Formula & Space group & System & Method & Remark & Energy of substitution [eV] \\
\hline
RbZn4As3 & P4/mmm & Sr substituting for Rb, 1 in 4 & PBEsol & - & -0.46 \\
rutile TiO₂ & - & Cl substitutional on O (Cl_O), 1 in 16 & PBE & - & 3.02 \\
GaAlAsBi & R3m & Cd substituting for Ga, 1 in 7 & PBE & doubtful: it includes the strain energy of another functional's geometry & 0.43 \\
MoAsBr & - & Cl substitutional on Br (Cl_Br) in a sheet, 1 in 12 & LDA & doubtful: it includes the strain energy of another functional's geometry & -0.65 \\
Ga₅PAs₄ & #8 & Se substitutional on As (Se_As) (site 1 of 4), 1 in 20 & r2SCAN & doubtful & 0.52 \\
Al₂PAs & #8 & Ge substitutional on As (Ge_As) (site 2 of 2), 1 in 12 & PBE & - & 2.00 \\
Zn₅Se₂Te₃ & #22 & I substitutional on Te (I_Te) (site 1 of 2), 1 in 9 & PET-MAD-S 1.6 (machine-learned potential) & - & 0.46 \\
GaAl₂PAs₂ & #8 & Se substitutional on P (Se_P), 1 in 6 & PET-OMAD-S (machine-learned potential) & - & -0.28 \\
211 MAX phase V₂AlC & - & Sn substitutional on Al (Sn_Al), 1 in 8 & PBEsol & - & 0.49 \\
Ge3Sn3N8 & R-3m & Al substituting for Sn, 1 in 6 & r2SCAN & doubtful & -2.15 \\
w-BN & - & O substitutional on N (O_N), 1 in 18 & PW91 & doubtful: it includes the strain energy of another functional's geometry & 3.08 \\
ScInAlN3 & P-3m1 & O substituting for N (next to 6 In), 1 in 24 & MACE-MPA-0+D3(BJ) (machine-learned potential) & - & -3.06 \\